Crystal & Space group & Theory & Maximum on-site magnetic moment [μB] & Saturation magnetization [T] & abs((N_↑ − N_↓)/(N_↑ + N_↓)) at E$_F$ [%] \\
\hline
Cu$_2$TiO$_5$ & P1, triclinic & r²SCAN & 0.59 & 0.00 & 0.00 \\